Calculated properties

BaY2CuO5 [Pnma]; PBE+D3 (remark: in its own antiferromagnetic order); net magnetic moment μ: 0.0 Bohr magnetons per atom
tetragonal UAs2 [#129]; BEEF-vdW (remark: in its own antiferromagnetic order); net magnetic moment μ: 0.0 Bohr magnetons per atom
LiEuPSe4 [Ama2]; B3LYP (remark: in its own antiferromagnetic order); net magnetic moment μ: 0.0 Bohr magnetons per atom
tetragonal Ni2TmB2C [#139]; PBE0 (remark: 4f moments left out); net magnetic moment μ: 0.0 Bohr magnetons per atom
tetragonal La3Si2 [#127]; r2SCAN0; net magnetic moment μ: 0.2 Bohr magnetons per atom
Ni2TiIn [Fm-3m]; AM05; net magnetic moment μ: 0.0 Bohr magnetons per atom
orthorhombic TiOBr [#59]; MS2 (remark: in its own antiferromagnetic order); net magnetic moment μ: 0.0 Bohr magnetons per atom
A15 Nb3Al [Pm-3n]; vdW-DF-cx; net magnetic moment μ: 0.0 Bohr magnetons per atom
ferberite (FeWO4) [P2/c]; rVV10 (remark: in its own antiferromagnetic order); net magnetic moment μ: 0.0 Bohr magnetons per atom
tetragonal CoZr2 [#140]; vdW-DF-cx; net magnetic moment μ: 0.0 Bohr magnetons per atom
AuCu3-type Pt3Lu; RPBE; net magnetic moment μ: 0.0 Bohr magnetons per atom
rhombohedral NiCO3 [#167]; HSEsol (remark: in its own antiferromagnetic order); net magnetic moment μ: 0.0 Bohr magnetons per atom